DFT results

According to r²SCAN, CaYSc [C2/m] has a mean Bader charge (Ca) of 1.01 e and a mean Bader charge (Y) of 0.01 e.
According to r²SCAN, AcCu2Al intermetallic [R-3m] has a resistivity times mean free path along worst axis of 17.5 ×10⁻¹⁶ Ω m².
According to r²SCAN+U, the sodium cobalt fluoride Na5Co3F12 [P-62m] has a states at the Fermi level of 0.48 per eV per atom.
According to r²SCAN, YbP2N4 [Cc] has a volume of 11.5 Å³ per atom.
At the r²SCAN level, Mg2Pd3Cu [P-3m1] shows a mean Bader charge (Mg) of 1.59 e, a mean Bader charge (Pd) of -1.07 e and a mean Bader charge (Cu) of 0.03 e.
According to r²SCAN shifted to the HSE06 gap, the lithium ruthenium chloride Li3RuCl8 [C222] has a refractive index at long wavelengths of 2.42, an electronic permittivity of 5.88, a refractive index at 589 nm of 1.92, a birefringence at long wavelengths of 0.491, a birefringence at 589 nm of 1.343 and an onset of direct absorption at 1 per μm of 0.92 eV.
According to r²SCAN+rVV10, C6H2Cl3OTl [C2/c] has an energy above hull of 316 meV/atom, a cohesive energy of 4.86 eV/atom, a density of 3.42 g/cm³ and a formation energy with spin-orbit coupling of -0.231 eV/atom.
According to r²SCAN+rVV10, the barium beryllium tin chloride BaBe2SnCl8 [R-3] has a volume of 23.8 Å³ per atom.